- O₂N₂H₄S in Fdd2: GGA-PBE E_f -0.54 eV per atom
- Li₅BO₄ in I4₁/amd: r2SCAN+rVV10 E_f -1.99 eV per atom